DFT results

r2SCAN run on beta-Cu2HgI4 (I-42m) finished: density = 5.93 g/cm³, energy above competing phases = -5 meV/atom, cohesive energy = 2.17 eV/atom [observed: density 6.116 g/cm³ (tetragonal (red))]